r²SCAN run on Sc2CoAgSn2 (P3m1), 119Sn Mössbauer spectrum finished: mean IS (vs. CaSnO3 or SnO2) = 1.64 mm/s
r2SCAN+rVV10 run on C6H12PN3 (R3m, no. 160) finished: me* = 0.86 m_0
r²SCAN run on AuAg2MgBa (Imm2, no. 44) finished: imaginary dielectric function ε2 (interband only) at 0.5 eV = 51, imaginary dielectric function ε2 (interband only) at 0.75 eV = 56, imaginary dielectric function ε2 (interband only) at 1 eV = 47, imaginary dielectric function ε2 (interband only) at 1.25 eV = 26, imaginary dielectric function ε2 (interband only) at 1.5 eV = 15, imaginary dielectric function ε2 (interband only) at 2 eV = 9.4
r²SCAN run on Pt7MnSb2 (I4/mmm, no. 139) finished: density of states at the Fermi level with spin-orbit coupling = 0.44 per eV per atom